With r2SCAN meta-GGA, we obtain for monoclinic Ca2Mn2P2N (C2/m, monoclinic) an average Ca Bader charge of 1.45 e, an average Mn Bader charge of 0.86 e, an average P Bader charge of -1.47 e and an average N Bader charge of -1.68 e.

With r2SCAN meta-GGA, we obtain for orthorhombic CaAg3In2 (Cmcm, orthorhombic) a plasma frequency ω_p of 4.93 eV, an rms Fermi velocity ⟨v_F²⟩^(1/2) of 6.92 ×10⁵ m/s, a ρ_0 × λ of 15.3 ×10⁻¹⁶ Ω m², a lowest plasma frequency ω_p of 4.37 eV, a largest principal plasma frequency of 5.55 eV and a product of resistivity and electron mean free path along the most favourable axis of 13.0 ×10⁻¹⁶ Ω m².